Calculated properties

Bi$_{2}$WO$_{6}$ [Aea2], (001)-plane biaxial strain: -3% by HSE06 -> mean electron mass 1.18 electron masses
Pb$_{3}$SeTe$_{2}$ [P-3m1] by PBEsol (remark: doubtful) -> mean electron mass 0.15 electron masses
BaIn$_{2}$O$_{4}$ [R-3m] by TASK -> mean electron mass 0.49 electron masses
Hg$_{3}$Be$_{5}$S$_{7}$Se [P3m1] by r2SCAN -> mean electron mass 0.27 electron masses
Mg2C3 [Pnnm] by r2SCAN -> mean electron mass 0.46 electron masses
C2H12Ga2N2 [P21/c] by TM -> mean electron mass 1.35 electron masses
SnGeSeTe [R3m] by mBEEF -> mean electron mass 0.36 electron masses
CH$_{3}$Cl$_{3}$Sn [Pnma], +3.6% [001]/[010] shear strain by GLLB-SC -> mean electron mass 0.88 electron masses
GaAl$_{6}$BN$_{8}$ [P3m1], constrained to the InAl$_{6}$BN$_{8}$ lattice by r2SCAN -> mean electron mass 0.30 electron masses
Ge6Se5Te [C2/m] by BEEF-vdW (remark: doubtful: the gap is so narrow that the bands may be inverted) -> mean electron mass 0.18 electron masses
orthorhombic Ag1 Sc1 Se4 Ti1 [#74] by HSE06 -> mean electron mass 0.33 electron masses
N$_{2}$S$_{7}$ [P-1] by r2SCAN+D3(BJ) -> mean electron mass 1.69 electron masses
K$_{2}$SnBr$_{6}$ [Fm-3m], constrained to the K$_{2}$SnCl$_{6}$ lattice by SCAN -> mean electron mass 0.24 electron masses
Ga$_{2}$AlB$_{2}$N$_{5}$ [Imm2], +5.4% [010]/[001] shear strain by r2SCAN (remark: doubtful) -> mean electron mass 0.45 electron masses
brookite TiO$_{2}$ [Pbca], ε_[100] = +0.75%, uniaxial by PBEsol -> mean electron mass 1.38 electron masses [experimental value: unstrained TiO2 (anatase, I41/amd): electron mass 1 m_e (smallest effective mass, slightly oxygen-deficient)]
Ga$_{2}$Al$_{5}$Sb$_{7}$ [R3m] by PBEsol -> mean electron mass 0.09 electron masses
CO2 [Pa-3], -1.5% uniaxial strain along [110] by HSE06+D3 -> mean electron mass 0.71 electron masses
Na$_{2}$Se [Pn-3m] by PBEsol -> mean electron mass 0.29 electron masses
Y$_{2}$O$_{2}$Te [I4/mmm] by EV93 -> mean electron mass 1.70 electron masses
Hf2GeSiO8 [P2/m] by PBEsol -> mean electron mass 0.44 electron masses
C$_{10}$H$_{18}$ [P2$_{1}$/c], 1.5 GPa by TM (remark: doubtful) -> mean electron mass 1.87 electron masses
PbIBr$_{2}$ [C2/m] by TASK (remark: doubtful) -> mean electron mass 2.28 electron masses
RbInBiH [R3m] by HSE12s -> mean electron mass 0.04 electron masses
wurtzite-derived Zn$_{2}$PN$_{3}$, ε_[100] = +1.2%, uniaxial by r2SCAN -> mean electron mass 0.33 electron masses
Mg$_{2}$YSbO$_{6}$ [R3] by PBEsol -> mean electron mass 0.42 electron masses
Sr$_{2}$SeI$_{2}$ [R-3m] by LDA -> mean electron mass 0.68 electron masses
C10H10Cl2CdN6O2 [P-1] by rVV10 (remark: doubtful) -> mean electron mass 4.16 electron masses
Hg$_{3}$GeO$_{4}$ [P1], (100)-plane biaxial strain: +0.75% by LDA -> mean electron mass 0.61 electron masses
Mg2SnTe4 [I-42m] by PBEsol -> mean electron mass 0.48 electron masses
Mg$_{2}$Nb$_{2}$O$_{7}$ [C2/m] by PBEsol -> mean electron mass 1.86 electron masses
C$_{12}$H$_{12}$N$_{2}$Te$_{2}$ [P-1], ε_[001] = +2.4%, uniaxial by r2SCAN+D3(BJ) -> mean electron mass 1.10 electron masses
SnSiO4 [P312], +3% biaxial strain in the (0001) plane by PBEsol -> mean electron mass 0.61 electron masses